The (110) surface of VIr2Zn (space group P4/mmm) (7.9 Å film) was studied in rev-vdW-DF2, where its work function equals 5.2 eV. CsPbBr3 (space group Cmcm) was studied in PET-MAD-S 1.6 (machine-learned potential), where its shear modulus (Hill average) equals 7.11 GPa, its Young's modulus (Hill average) equals 18.76 GPa, its Poisson's ratio (Hill average) equals 0.319, its longitudinal speed of sound in a polycrystal equals 2.322 km/s, its transverse speed of sound in a polycrystal equals 1.198 km/s and its elastic Debye temperature equals 117.9 K. When CsPbBr3 (Pnma) is measured, the Young's modulus is 15.8 GPa. Sc3Mn2IrSn2Ge (space group No. 6) was studied in N12, where its volume equals 18 Å³/atom. Within HISS, a neutral Nb antisite on the Zr site in ZrNb4VN6 (space group No. 146) (48 atoms/cell) is found to have a density of states within about 0.4 eV of the Fermi level of 0.220 states/eV per atom.